Computed values

According to DFT (PBEsol), Ga$_{2}$SbBi(11$\bar{2}$0) surface [R3m] (slab thickness = 8.9 Å) (remark: doubtful: it includes the strain energy of another functional's geometry) has a surface formation energy of 0.47 J m⁻². At the EAM (force field) level, hcp titanium(0001) surface (slab thickness = 6.9 Å) shows a surface formation energy of 1.28 J m⁻². Experimentally, Ti (P63/mmc) has a mean surface energy of 1.7 J/m². According to DFT (PBE), the (0001) surface of trigonal Te [P3121] (10.0 Å film) (remark: doubtful: it includes the strain energy of another functional's geometry) has a surface formation energy of 0.40 J m⁻². At the DFT (PBE) level, PbSbAsO$_{6}$(11$\bar{2}$0) surface [P312] (slab thickness = 10.4 Å) shows a surface formation energy of 0.72 J m⁻². At the PET-OMAD-S+D3(BJ) (machine-learned potential) level, Ga$_{4}$AlSb$_{5}$(11$\bar{2}$0) surface [R3m] (slab thickness = 6.5 Å) shows a surface formation energy of 0.80 J m⁻². At the DFT (PBE) level, KInTe$_{2}$(101) surface [I4/mcm] (slab thickness = 11.3 Å) shows a surface formation energy of 0.28 J m⁻². At the WC level, marcasite-type osmium diphosphide(010) surface (slab thickness = 5.9 Å) (remark: doubtful: it includes the strain energy of another functional's geometry) shows a surface formation energy of 2.06 J m⁻². At the DFT (PBE) level, hexagonal cadmium sulfide(10$\bar{1}$0) surface (slab thickness = 14.3 Å) (remark: doubtful: it includes the strain energy of another functional's geometry) shows a surface formation energy of 0.32 J m⁻². According to DFT (PBEsol), SrLa(11$\bar{2}$0) surface [P$\bar{6}$m2] (slab thickness = 5.8 Å) has a surface formation energy of 0.61 J m⁻². At the CHGNet 0.3.0 (machine-learned potential) level, the (110) surface of CuAlTe2 [I-42d] (4.2 Å film) shows a surface formation energy of 0.21 J m⁻². According to MACE-MPA-0 (machine-learned potential), B1 scandium nitride(001) surface (slab thickness = 13.6 Å) has a surface formation energy of 1.40 J m⁻². At the PET-OMat-S (machine-learned potential) level, a (100) slab of RuB$_{2}$ (ruthenium diboride) [Pmmn] (slab thickness = 8.5 Å) shows a surface formation energy of 2.38 J m⁻².